Computed values

compound, space group, functional, colour parameter L*, CIE 1976 a* coordinate, b*, C* value in CIELAB color space
YNi2AsN, Cmcm, r2SCAN, 69, 6, 4, 7
La2Pt4Zn3Sn, P-4m2, r2SCAN, 77, 1, 4, 5
Y8GeSe4S3, R-3m, r2SCAN, 59, 7, 9, 11
Rh2SnP, P21/c, r2SCAN, 78, -2, 4, 4
LaZrPd4Al2, P-6m2, r2SCAN, 70, 0.00, -3, 3
Hf3Ru3SiP2, P-62m, r2SCAN, 78, -3, 3, 4
MgTiRhPd, F-43m, r2SCAN, 75, -1, 1, 1
NbVIr6, P-6m2, r2SCAN, 83, 0.00, -1, 1
LaRh2Al2, P4/nmm, r2SCAN, 79, -2, -2, 3
PdZn2In, P63/mmc, r2SCAN, 85, -4, -2, 4
SrRh3Al2, P6/mmm, r2SCAN, 82, -2, 6, 6
ScRh2Zn, P4/mmm, r2SCAN, 76, 0.00, 8, 8
full-Heusler Rh2FeSn, Fm-3m, r2SCAN, 77, 2, 0.00, 2
NbV2Co9, P4/mmm, r2SCAN, 85, 2, 0.00, 2
Ca2PtGa12, P4/mmm, r2SCAN, 82, -2, -1, 2
YCr2O6, P-31m, r²SCAN+U, 48, 3, 5, 6